{"compound": "Y3NiSn5 intermetallic", "space_group": "P-62m", "method": "r²SCAN", "enthalpy of formation [eV atom⁻¹]": -0.58}
{"compound": "MgCdHg3Te5 (magnesium cadmium mercury telluride)", "space_group": "Imm2", "method": "GGA-PBEsol", "enthalpy of formation [eV atom⁻¹]": -0.32}
{"compound": "half-Heusler PtLuSb", "space_group": "F-43m", "method": "r²SCAN", "remark": "doubtful: it includes the strain energy of another functional's geometry", "enthalpy of formation [eV atom⁻¹]": -1.32}
{"compound": "scandium iodide (ScI3)", "space_group": "R-3", "system": "two-dimensional crystal, 1 layer", "method": "rVV10", "enthalpy of formation [eV atom⁻¹]": -1.54}
{"compound": "BiLaO3", "space_group": "R3c", "method": "r²SCAN", "enthalpy of formation [eV atom⁻¹]": -2.51}
{"compound": "Ba3Rh", "space_group": "Cmcm", "method": "HSE", "remark": "doubtful: it includes the strain energy of another functional's geometry", "enthalpy of formation [eV atom⁻¹]": -0.20}
{"compound": "Ag2K2GeSe4", "space_group": "Fddd", "method": "HSE", "enthalpy of formation [eV atom⁻¹]": -0.74}
{"compound": "Ca2Ni6Cu3Ag intermetallic", "space_group": "Imm2", "method": "GGA-PBEsol", "enthalpy of formation [eV atom⁻¹]": -0.08}
{"compound": "AuAg5 intermetallic", "space_group": "P4/mmm", "method": "r2SCAN+SOC", "remark": "doubtful: it includes the strain energy of another functional's geometry", "enthalpy of formation [eV atom⁻¹]": -0.03}
{"compound": "TaPtSe5 (tantalum platinum selenide)", "space_group": "Cmcm", "system": "two-dimensional crystal, 1 layer", "method": "HSE06+D3(BJ)", "remark": "doubtful: it includes the strain energy of another functional's geometry", "enthalpy of formation [eV atom⁻¹]": -0.44}
{"compound": "Pd6Sb2P", "space_group": "P-62m", "method": "GGA-PBEsol", "enthalpy of formation [eV atom⁻¹]": -0.44}
{"compound": "Ca2MgAsBi", "space_group": "Cmc21", "method": "GGA-PBEsol", "enthalpy of formation [eV atom⁻¹]": -0.91}
{"compound": "Ca2ZnCdP2", "space_group": "P2/m", "method": "MACE-MPA-0 (machine-learned potential)", "enthalpy of formation [eV atom⁻¹]": -0.70}
{"compound": "ScFe3 intermetallic", "space_group": "R-3m", "method": "GGA-PBEsol", "enthalpy of formation [eV atom⁻¹]": -0.20}
{"compound": "Zr3Ti2N5 (zirconium titanium nitride)", "space_group": "I4/mmm", "method": "PET-OMat-S (machine-learned potential)", "enthalpy of formation [eV atom⁻¹]": -1.75}
{"compound": "TaNiCu intermetallic", "space_group": "P-6m2", "method": "r²SCAN", "enthalpy of formation [eV atom⁻¹]": -0.08}
{"compound": "TaZrHfTeSe5", "space_group": "Cm", "method": "PET-OMat-S (machine-learned potential)", "remark": "doubtful: it includes the strain energy of another functional's geometry", "enthalpy of formation [eV atom⁻¹]": -1.05}
{"compound": "Zn3Hg2S4Se", "space_group": "I-4m2", "method": "GGA-PBEsol", "enthalpy of formation [eV atom⁻¹]": -0.53}
{"compound": "AgCd2AlO4 (silver cadmium aluminum oxide)", "space_group": "I-42m", "method": "r2SCAN+rVV10", "enthalpy of formation [eV atom⁻¹]": -1.65}
{"compound": "Al3GaP2As2", "space_group": "P3m1", "method": "GGA-PBEsol", "enthalpy of formation [eV atom⁻¹]": -0.46}
{"compound": "TaV3B4 (tantalum vanadium boride)", "space_group": "Cm", "method": "GGA-PBEsol", "enthalpy of formation [eV atom⁻¹]": -0.86}
{"compound": "Cs2Na3Br5 (cesium sodium bromide)", "space_group": "C2/m", "method": "PET-OMat-S+D3(BJ) (machine-learned potential)", "enthalpy of formation [eV atom⁻¹]": -1.88}
{"compound": "CdHgZn2Te2Se2", "space_group": "Pm", "method": "LDA", "enthalpy of formation [eV atom⁻¹]": -0.38}
{"compound": "Mn2Rh3Ge", "space_group": "P-3m1", "method": "WC", "remark": "doubtful: it includes the strain energy of another functional's geometry", "enthalpy of formation [eV atom⁻¹]": -0.37}
{"compound": "Ni2AuZn intermetallic", "space_group": "Pmmn", "method": "GAM", "remark": "doubtful: it includes the strain energy of another functional's geometry", "enthalpy of formation [eV atom⁻¹]": -0.05}
{"compound": "Bi3Sc6Te2S", "space_group": "C2/m", "method": "r²SCAN", "enthalpy of formation [eV atom⁻¹]": -1.18}
{"compound": "ZrCoGe", "space_group": "Pnma", "method": "MACE-MPA-0 (machine-learned potential)", "enthalpy of formation [eV atom⁻¹]": -0.72}
{"compound": "Al2GaS3", "space_group": "C2/m", "method": "r2SCAN+D3(BJ)", "enthalpy of formation [eV atom⁻¹]": -0.95}
{"compound": "Ca4Pt3Ag intermetallic", "space_group": "R-3m", "method": "r2SCAN+SOC", "remark": "doubtful: it includes the strain energy of another functional's geometry", "enthalpy of formation [eV atom⁻¹]": -0.75}
{"compound": "ZrTi2Se6 (zirconium titanium selenide)", "space_group": "C2/m", "system": "two-dimensional crystal, 1 layer", "method": "r2SCAN+D3(BJ)-ATM", "enthalpy of formation [eV atom⁻¹]": -1.31}
{"compound": "Ti2TaGe6", "space_group": "C222", "method": "HSE", "enthalpy of formation [eV atom⁻¹]": -0.39}
{"compound": "Cu4Mg2SiGeSe3S5", "space_group": "Cm", "method": "PET-OMAD-S+D3(BJ) (machine-learned potential)", "enthalpy of formation [eV atom⁻¹]": -0.63}